SrCaTe2(110) [#123], film thickness 19.4 Å
functional: HSE06@PBE
CBM depth below vacuum: 2.39 eV

ilmenite CdSnO3(0001) [#148], film thickness 10.0 Å
functional: DFT-PBEsol
CBM depth below vacuum: 4.82 eV

wurtzite InSb(11-20), film thickness 7.0 Å
functional: DFT (LDA)
CBM depth below vacuum: 4.39 eV
experimental value: InSb (zincblende, F-43m): electron affinity 4.59 eV (298 K)

w-BN(11-20) [#186], film thickness 8.9 Å
functional: DFT-PBE
CBM depth below vacuum: 2.79 eV
experimental value: BN (cubic, F-43m): electron affinity -0.3 eV

baddeleyite-type NbNO [P21/c], (001) surface, 7.6 Å film
functional: DFT-PBEsol
CBM depth below vacuum: 5.25 eV

Si-I(110), H-passivated thin film, t = 7.7 Å
functional: DFT-PBE
CBM depth below vacuum: 3.55 eV

GaAl2As3 [I-4m2], (100) surface, 8.1 Å film
functional: DFT-PBE
CBM depth below vacuum: 4.10 eV

alpha-LiSiNO(100), film thickness 10.5 Å
functional: HSE06@PBE
CBM depth below vacuum: 1.97 eV

Hg2ZnTe3 [Imm2], (010) surface, 6.7 Å film
functional: DFT (LDA)
CBM depth below vacuum: 4.14 eV

GaAl3PSb3(010) [#8], film thickness 4.2 Å
functional: DFT-PBEsol
CBM depth below vacuum: 3.79 eV

Zn2PI(11-20) [#156], film thickness 4.0 Å
functional: DFT-PBEsol
CBM depth below vacuum: 3.04 eV

SrZnO2(001) [#62], film thickness 16.9 Å
functional: HSE06@PBE
CBM depth below vacuum: 3.02 eV

scheelite-type AgReO4(001), film thickness 11.3 Å
functional: DFT-r2SCAN
CBM depth below vacuum: 5.13 eV

wurtzite MgTe [P63mc], (10-10) surface, 16.0 Å film
functional: DFT-PBE
CBM depth below vacuum: 3.43 eV

AgCl, (001) slab, thickness t ≈ 11 Å
functional: PBE0@PBE
CBM depth below vacuum: 3.64 eV

Ga2AlPSb2(11-20) [#156], film thickness 4.2 Å
functional: DFT-PBE
CBM depth below vacuum: 3.53 eV

B6N3AsP2(10-10) [#157], film thickness 13.0 Å
functional: DFT (LDA)
CBM depth below vacuum: 4.26 eV

CrOCl [Pmmn], sheet, 2 layers
functional: rev-vdW-DF2
CBM depth below vacuum: 5.17 eV

KF [Fm-3m], (001) surface, 5.4 Å film
functional: DFT-PBEsol
CBM depth below vacuum: 0.78 eV

SnGeSb4Te8 [#12], two-dimensional (2D) nanosheet, 2L
functional: rev-vdW-DF2
CBM depth below vacuum: 4.45 eV

wurtzite BP [P63mc], (11-20) surface, 4.8 Å film
functional: DFT-PBE
CBM depth below vacuum: 5.54 eV

Mg2CdZnS4(11-20) [#156], film thickness 10.1 Å
functional: DFT-PBE
CBM depth below vacuum: 3.71 eV

MoSSe [#44], two-dimensional (2D) nanosheet, 2L
functional: vdW-DF2
CBM depth below vacuum: 4.28 eV

MgH2O2, two-dimensional (2D) nanosheet
functional: HSE06@PBE
CBM depth below vacuum: 0.97 eV

Ga2Al3P2As3(010) [#8], film thickness 5.9 Å
functional: HSE06@PBE
CBM depth below vacuum: 4.80 eV

GaAlBAs3 [P3m1], (11-20) surface, 9.6 Å film
functional: revPBE
CBM depth below vacuum: 4.23 eV

sphalerite ZnTe(110), film thickness 8.7 Å
functional: WC
CBM depth below vacuum: 3.50 eV
experimental value: ZnTe (zincblende, F-43m): electron affinity 3.53 eV (300 K)

In2AlSb2As(010) [#44], film thickness 19.9 Å
functional: DFT-r2SCAN
CBM depth below vacuum: 4.04 eV

InGaSe2 [#160], two-dimensional (2D) nanosheet, 2L
functional: HSE06@PBE
remark: doubtful
CBM depth below vacuum: 4.38 eV

TiSnS4 [Imma], (110) surface, 5.0 Å film
functional: DFT (LDA)
CBM depth below vacuum: 5.54 eV

GaB2N3 [Imm2], (100) surface, 8.2 Å film
functional: rSCAN
CBM depth below vacuum: 3.54 eV

Ge(001) [#63], H-passivated thin film, t = 13.2 Å
functional: DFT-PBEsol
remark: doubtful: the k-points may have missed a band edge, or a crossing of bands
CBM depth below vacuum: 3.88 eV